{"formula": "AlAs4Ga2In", "sg": "P-42m", "xc": "LDA", "remark": "doubtful: it includes the strain energy of another functional's geometry", "E_mix (ref. AlGa3As4 and AlIn3As4, both P-43m) [meV atom⁻¹]": 12.12}